Within GW (G0W0@PBE), RbKBrI [P4/mmm] (+3.6% biaxial strain in the (001) plane) is found to have a computed band gap of 6.1 eV.

Experimentally, WRu (phase not stated) has a band gap of 0 eV (a metal, no gap). Within r2SCAN, WRu [Imma] is found to have a computed band gap of 0.0 eV.